Simulation summary

Task: estimate the DFT-PBEsol result for cubic Ba2TlTaO6 (#225) (uniaxial strain ε = -1.6% along [001]).
Answer: lowest zone-center optical phonon frequency (negative if imaginary) -119.8 1/cm